First-principles data

compound  system  theory  remark  shortest F-Hf bond length between adsorbate and surface [Å]  maximum adsorption-induced C–F bond length change [Å]
hexafluorobutadiene adsorbed on hydroxylated monoclinic HfO2(-111), with 2.3 terminal OH, 2.3 bridging OH and 2.3 H2O per nm²  molecularly adsorbed at 0.76 per nm²  r2SCAN+rVV10  at best metastable, as a reacted form is lower in r2SCAN+rVV10  2.61  0.029